{"formula": "ceria (ceric oxide)", "case": "at p = 4 GPa", "xc": "PBEsol", "total (electronic + ionic) dielectric constant": 26.4, "observed": "CeO2 (Fm-3m) at ambient pressure: static permittivity = 26 (bulk)"}
{"formula": "Na2HgS2", "sg": "I4/mmm", "xc": "PBEsol", "total (electronic + ionic) dielectric constant": 7.1}
{"formula": "Ga2YN3", "sg": "P3m1", "xc": "PBEsol", "total (electronic + ionic) dielectric constant": 13.1}
{"formula": "ordered Mg3Sb0.5As1.5", "sg": "Cm", "xc": "PBEsol", "remark": "doubtful", "total (electronic + ionic) dielectric constant": 27.3}
{"formula": "magnesium germanium nitride", "sg": "R-3m", "xc": "PBEsol", "total (electronic + ionic) dielectric constant": 22.0}
{"formula": "NaN3", "sg": "R-3m", "xc": "PBEsol", "total (electronic + ionic) dielectric constant": 4.9, "observed": "static permittivity = 6.4"}
{"formula": "GaAl2PSb2", "sg": "Cm", "xc": "PBEsol", "remark": "doubtful", "total (electronic + ionic) dielectric constant": 14.1}
{"formula": "calcium fluosilicate", "sg": "Fm-3m", "xc": "PBEsol", "total (electronic + ionic) dielectric constant": 4.4}